Computed values

| Formula | Space group | Case | Theory | Remark | Result |
|---|---|---|---|---|---|
| TiZn | P4/mmm | - | r2SCAN+rVV10 | - | density of states within about 0.2 eV of the Fermi level 0.973 states/eV per atom; mean Fermi velocity 3.173 10⁵ m/s |
| FrOsF$_{6}$ | R$\bar{3}$ | neutral interstitial Li atom, 24-atom cell, from the pure elements | GGA-PBEsol | doubtful | defect formation energy -2.44 eV |
| Al5P2As3 | C2 | (100) surface, 4.4 Å film | HISS+SOC | - | ionization potential 5.25 eV |
| Ta$_{2}$Mo$_{3}$ | P4/mmm | Nb on the Mo site (site 2 of 4), 16.7% Nb | r²SCAN | - | density of states within about 0.4 eV of the Fermi level 0.733 states/eV per atom |
| Ta$_{5}$Nb$_{2}$Co$_{6}$ (10$\bar{1}$1) surface | R$\bar{3}$m | 8.4 Å film | HSE03 | - | density of states within about 0.2 eV of the Fermi level 0.905 states/eV per atom |
| α′-Ga$_{2}$S$_{3}$ | Cc | Mn on the Ga site (site 1 of 2), 1 in 24 | GGA-PBEsol | - | substitution energy 1.28 eV |
| Co$_{2}$PtSi$_{2}$ (100) surface | P4/mbm | 6.6 Å film | r²SCAN | - | theoretical band gap 0.00 eV |
| ordered YCuGe$_{0.5}$Sn$_{0.5}$ | P3m1 | - | HISS | - | theoretical band gap 0.00 eV |